First-principles data

crystal	space group	case	theory	Seebeck coefficient at 600 K (doping 1e+18 per cm³) [μV/K]	Seebeck coefficient at 600 K (doping 1e+19 per cm³) [μV/K]	Seebeck coefficient at 600 K (doping 1e+20 per cm³) [μV/K]	Seebeck coefficient at 600 K (doping 1e+21 per cm³) [μV/K]
Na2TiGeO5	P4/nmm	electrons	HSE06+SOC	-794	-596	-398	-203